First-principles data

According to GW (G₀W₀@PBE), Ti2N2O (space group Cmc21) has a computed energy band gap of 3.5 eV.
At the HSEsol level, Sc2InN3 (space group P-3m1) shows a computed energy band gap of 2.1 eV.
At the GGA-PBE level, a sheet of AgP2BiSe6 (-1.5% biaxial strain in its plane) shows a computed energy band gap of 1.5 eV.
According to WC, ZrNbNi2Si4 (space group Pmmm) has a computed energy band gap of 0.0 eV.
According to HSE06@PBE, BaPbO3 (space group Imma) (remark: doubtful: the step to a band edge, which was taken from another method's bands, may not hold here) has a computed energy band gap of 0.4 eV.
In experiments on WSe2 (P63/mmc), the band gap is 1.2 eV (indirect). At the GLLB-SC level, 2H-WSe2 (space group P63/mmc) shows a computed energy band gap of 1.3 eV.
At the GGA-PBEsol level, AuTlSeTe (space group P3m1) (pressurized to 2 GPa) shows a computed energy band gap of 0.0 eV.
At the GGA-PBE level, Ti3VSi2Ge2 (space group Pmmm) (under biaxial strain of -1.6% in the (001) plane) shows a computed energy band gap of 0.0 eV.
According to GGA-PBE, Sc2InAlN4 (space group Pmmm) (pressurized to 5 GPa) has a computed energy band gap of 0.8 eV.
According to GGA-PBE, Hf2Fe4InAs (space group R-3m) has a computed energy band gap of 0.0 eV.
According to GGA-PBE, Mn2Co3Pd3 (space group P-4m2) (using the Mn2Co3Ni3 cell parameters) has a computed energy band gap of 0.0 eV.
According to SCAN, ZnSnS2 (space group P4mm) (using the CdSnS2 cell parameters) has a computed energy band gap of 0.0 eV.
According to HSE, In3AlP2N2 (space group Ima2) (remark: doubtful: the step to a band edge, which was taken from another method's bands, may not hold here) has a computed energy band gap of 0.0 eV.
At the DFT-LDA level, LaHfPt2 (space group Amm2) shows a computed energy band gap of 0.0 eV.
At the HSE level, La2CH2 (space group I-4m2) (pressurized to 6 GPa) shows a computed energy band gap of 0.0 eV.
According to HSE03, ZnNb2Se6 (space group P42/mnm) has a computed energy band gap of 0.0 eV.
According to GGA-PBE, C15 TiCo2 (uniaxial [001] strain of +3%, laterally clamped) has a computed energy band gap of 0.0 eV.
According to TPSS, a sheet of WMo2S6 (in-plane strain: +3.6%, biaxial) has a computed energy band gap of 0.8 eV.
At the GGA-PBEsol level, Cu2TiWO6 (space group R-3) (remark: doubtful: the gap is so narrow that the bands may be crossed or inverted) shows a computed energy band gap of 0.1 eV.
In experiments on unstrained InN (zincblende, F-43m), the band gap is 0.61 eV (direct). At the GGA-PBE level, zincblende InN (uniaxial [111] strain of -2%) shows a computed energy band gap of 0.0 eV.
According to GLLB-SC, ordered Hf0.5Zr0.5O2 (space group Cmmm) has a computed energy band gap of 6.7 eV.
In experiments on YCuO2 (phase not stated) at ambient pressure, the optical gap is 3.5 eV. At the GW (G₀W₀@PBE) level, 2H-YCuO2 (space group P63/mmc) (pressurized to 9 GPa) shows a computed energy band gap of 3.7 eV.
According to DFT-LDA, Sr2ZrTiO6 (space group Fm-3m) has a computed energy band gap of 2.4 eV.
At the GW (G₀W₀@PBE) level, NaBiF2Br2 (space group P4mm) (+2% biaxial strain in the (001) plane) shows a computed energy band gap of 3.2 eV.
At the GGA-PBE level, NiAs-type TiS (uniaxial [0001] strain of +1%, laterally clamped) shows a computed energy band gap of 0.0 eV.
According to GGA-PBEsol, SnGe2Te3 (space group P1) (P1 order with 50% unlike pairs) has a computed energy band gap of 0.2 eV.
At the HSE06@PBE level, Li2TaAsO6 (space group R3) shows a computed energy band gap of 4.4 eV.
At the r²SCAN level, HfZrTiN3 (space group P3m1) ((0001) in-plane biaxial strain of +1.6%, no out-of-plane cell relaxation) shows a computed energy band gap of 0.0 eV.
Experiment gives SnO2 (rutile, P42/mnm) a band gap of 3.7 eV (0 K). At the HSE level, cubic SnO2 (space group Pa-3) shows a computed energy band gap of 2.0 eV.
At the HSE06@PBE level, Ga5BP6 (space group Cm) shows a computed energy band gap of 1.9 eV.
At the HSE06@PBE level, LaSi2TaO8 (space group I-4m2) shows a computed energy band gap of 5.0 eV.
At the HSE level, a sheet of Ti4SSe7 shows a computed energy band gap of 0.0 eV.